Computed values

Task: estimate the r2SCAN result for a (100)-oriented PbCs2Cl2At2 surface [I4/mmm, no. 139] (t_film = 5.7 Å).
Answer: IP 5.52 eV

Task: estimate the HSE06 result for a (001)-oriented CdPb4S5 surface [I4/m, no. 87] (t_film = 5.9 Å).
Answer: IP 5.05 eV

Task: estimate the r2SCAN result for a (100)-oriented BaO4 surface [C2/c, no. 15] (t_film = 4.9 Å).
Answer: IP 4.49 eV

Task: estimate the HSEsol result for a (010)-oriented InSc2Y3N6 surface [Cmmm, no. 65] (t_film = 21.3 Å).
Answer: IP 3.99 eV